Simulation summary

Ba₃N₂Sb₂Sr₃ (space group P6₃/mmc, No. 194), vacancy on the N sublattice (V(N)), growth conditions most conducive to defect formation
functional: r²SCAN+rVV10 with HSE06 band edges
remark: further charges may be stable
formation energy with Fermi level at valence band top (charge +3): -1.84 eV
formation energy with Fermi level at valence band top (charge +2): -1.73 eV
formation energy with Fermi level at valence band top (charge +1): -0.57 eV

O₅Se₂Zn (space group Pbcn, No. 60), Al incorporated on the Zn sublattice (Al(Zn)), in equilibrium with the competing phases the host would decompose into
functional: r²SCAN with HSE06 band edges
formation energy with Fermi level at valence band top (charge +1): -1.25 eV

orthorhombic-I ZrO2 (space group Pbca), interstitial Zr, in the growth that favours it most
functional: r²SCAN with HSE06 band edges
remark: further charges may be stable
formation energy with Fermi level at valence band top (charge +2): -2.31 eV

wurtzite BeSe, Mn incorporated on the Be sublattice (Mn(Be)), growth conditions most conducive to defect formation
functional: r²SCAN with HSE06 band edges
remark: further charges may be stable
formation energy with Fermi level at valence band top (charge +2): 1.58 eV
formation energy with Fermi level at valence band top (charge +1): 0.81 eV
formation energy with Fermi level at valence band top (charge 0): 0.64 eV

Hf₃O₁₂Y₄ (space group P1̄, No. 2), Al incorporated on the Hf sublattice (Al(Hf)), most favourable growth environment for this defect, position 2i, (x, y, z) = (0.49, 0.99, 0.75)
functional: r²SCAN with HSE06 band edges
remark: further charges may be stable
formation energy with Fermi level at valence band top (charge 0): 2.43 eV
formation energy with Fermi level at valence band top (charge -1): 3.75 eV

O₂RbTm (space group R3̄m, No. 166), Cl incorporated on the O sublattice (Cl(O)), growth conditions most conducive to defect formation
functional: r²SCAN with HSE06 band edges
remark: further charges may be stable
formation energy with Fermi level at valence band top (charge +1): -0.73 eV

brownmillerite Ba₂In₂O₅, Mg incorporated on the In sublattice (Mg(In)), 4b site (0.25, 0.56, 0.03), under growth conditions most favorable to the defect
functional: r²SCAN with HSE06 band edges
formation energy with Fermi level at valence band top (charge 0): 1.14 eV
formation energy with Fermi level at valence band top (charge -1): 1.73 eV

Ge₃O₈Si (space group P3₂21, No. 154), Al incorporated on the Ge sublattice (Al(Ge)), 3a position, fractional coordinates 0.27, 0, 2/3, optimal growth conditions for forming this defect
functional: r²SCAN with HSE06 band edges
remark: further charges may be stable
formation energy with Fermi level at valence band top (charge 0): 1.82 eV
formation energy with Fermi level at valence band top (charge -1): 4.08 eV

Bi12SnO20 (space group I23), Al on Sn's site, in the growth that favours it most
functional: r²SCAN with HSE06 band edges
remark: further charges may be stable
formation energy with Fermi level at valence band top (charge +1): 0.39 eV

Sc2(CN2)3 (space group R-3c), interstitial N, in equilibrium with the phases into which the crystal would decompose
functional: r²SCAN with HSE06 band edges
formation energy with Fermi level at valence band top (charge +1): 0.84 eV

AlO₃Sc perovskite, Sc self-interstitial (Scᵢ), growth conditions most conducive to defect formation
functional: r²SCAN with HSE06 band edges
remark: further charges may be stable
formation energy with Fermi level at valence band top (charge +3): -5.38 eV
formation energy with Fermi level at valence band top (charge +2): -0.70 eV

AlV3O9 (space group C2/c), Si on V's site, site 4e at 0 0.49 0.25, in the growth that favours it most
functional: r²SCAN with HSE06 band edges
remark: further charges may be stable
formation energy with Fermi level at valence band top (charge 0): 1.92 eV
formation energy with Fermi level at valence band top (charge -1): 3.71 eV

L-FOSb, Cl incorporated on the O sublattice (Cl(O)), growth conditions most conducive to defect formation
functional: r²SCAN+rVV10 with HSE06 band edges
remark: further charges may be stable
formation energy with Fermi level at valence band top (charge +1): -0.52 eV

O₈SnTe₃ (space group Ia3̄, No. 206), O self-interstitial (Oᵢ), growth conditions most conducive to defect formation
functional: r²SCAN with HSE06 band edges
formation energy with Fermi level at valence band top (charge +2): -0.10 eV

NaLi3SiO4 (space group I41/a), O vacancy, site 16f at 0.1 0.41 0.45, in the growth that favours it most
functional: r²SCAN with HSE06 band edges
remark: further charges may be stable
formation energy with Fermi level at valence band top (charge +2): -6.14 eV
formation energy with Fermi level at valence band top (charge 0): 0.98 eV

bixbyite In2O3 (space group Ia-3), Cl on O's site, in the growth that favours it most
functional: r²SCAN with HSE06 band edges
remark: further charges may be stable
formation energy with Fermi level at valence band top (charge +1): -1.12 eV